DFT results

Compound & System & Functional & Remark & net growth per cycle (GPC) of Rh at 100 °C [atoms/nm²] & net growth per cycle (GPC) of Rh at 200 °C [atoms/nm²] & net growth per cycle (GPC) of Rh at 300 °C [atoms/nm²] & net growth per cycle (GPC) of Rh at 400 °C [atoms/nm²] \\
\hline
thermal ALD of Rh on Rh(111) from Rh(acac)3, then (CH3)3CNH2 & doses: 10 Pa for 2 s then 100 Pa for 10 s, with 5 s purges, acac: acetylacetonate & a mean-field microkinetic model on rev-vdW-DF2 (worse than guessing on published processes) & this model missed its lab check; the model has no sink for the precursor's carbon, so any that stays limits growth; no growth of Rh, with solid C favoured; that may be false, as this functional puts deposition too far uphill & 0.00 & 0.00 & 0.00 & 0.00 \\